First-principles data

Ga6As5Sb in P3m1; PBEsol; bulk modulus: 65 GPa
Ti2FeN in P63/mmc; LDA (remark: doubtful); bulk modulus: 237 GPa
KTlBr2 in R-3m; HSE06; bulk modulus: 16 GPa
PbGe4SiN8 in I-4; PET-OMat-S (machine-learned potential); bulk modulus: 170 GPa
Bi2CN2O2 in P63/mmc; MACE-MPA-0 (machine-learned potential); bulk modulus: 109 GPa
HfCr3Al2C2 in P3m1; HSE06; bulk modulus: 190 GPa
MnAl6Pb2 in P-62m; r²SCAN; bulk modulus: 52 GPa
Na2AgAuTe2 in P-6m2; r²SCAN; bulk modulus: 33 GPa
NiCu5Pd3 in Imm2; EAM (force field); bulk modulus: 133 GPa
C8H6Te2 in P21/c; rVV10; bulk modulus: 13 GPa
TiNbInC in P-3m1; MACE-MPA-0 (machine-learned potential); bulk modulus: 147 GPa
TiNbNi2Al4 in Pmm2; PBEsol; bulk modulus: 143 GPa
SnGe4Se5 in C2/m; SevenNet-l3i5 (machine-learned potential); bulk modulus: 55 GPa
Ti2Ni3Si4 in P-3m1; MACE-MPA-0 (machine-learned potential); bulk modulus: 133 GPa
MnPt4Cu3 in Pmmm; MACE-MPA-0 (machine-learned potential); bulk modulus: 184 GPa
Hf3Ni4 in I4/mmm; MACE-MPA-0 (machine-learned potential); bulk modulus: 126 GPa